Calculated properties

## NiPt2TiSi4 [Pm, monoclinic]
WC results
remark: doubtful: the average over energy may be far from the value at the Fermi level itself, and can even change the other way
N(E) within ~0.4 eV of E_F: 0.539 states/eV per atom

## Ni6MoCr [Pmm2, orthorhombic], 1 + 1 superlattice
DFT-PBEsol results
N(E) within ~0.4 eV of E_F: 1.081 states/eV per atom
spin polarization near the Fermi level: 21.57 %
largest local spin magnetic moment μ_spin: 1.575 μB

## Mo2TiHfCN3 [P3m1, trigonal], 2 + 2 superlattice
DFT-r2SCAN results
remark: doubtful
N(E) within ~0.4 eV of E_F: 0.620 states/eV per atom

## Zr4C2SeS [P-3m1], 2 + 2 superlattice
DFT-r2SCAN results
remark: doubtful: differences from other cells or methods may come from unequal k-meshes, smearings or other settings
N(E) within ~0.4 eV of E_F: 0.223 states/eV per atom

## NiSi2 [Fm-3m]
DFT (LDA) results
N(E) within ~0.4 eV of E_F: 0.290 states/eV per atom

## WTaN2 [P3m1, trigonal]
DFT-PBE results
N(E) within ~0.4 eV of E_F: 0.630 states/eV per atom

## NbVN2 [P-6m2, hexagonal]
DFT-PBE results
N(E) within ~0.4 eV of E_F: 0.172 states/eV per atom

## PtNi2Cu [P3m1]
rSCAN results
N(E) within ~0.4 eV of E_F: 1.003 states/eV per atom
spin polarization near the Fermi level: -66.15 %
largest local spin magnetic moment μ_spin: 0.813 μB